2L-NbSeS by r2SCAN+rVV10 => out-of-plane interlayer stiffness 85.8 GPa/nm, interlayer sliding stiffness 25.7 GPa/nm, vdW gap between facing atomic planes 2.858 angstrom